When AuO4Sr2 [I4/mmm] is calculated with r²SCAN, the density is 6.990 g/cm^3, the average nearest-neighbour interatomic distance is 2.137 Å, the cell length a is 4.101 Å, the c lattice constant is 12.32 Å and the average Au-site bond length (6 nearest neighbors) is 2.042 Å.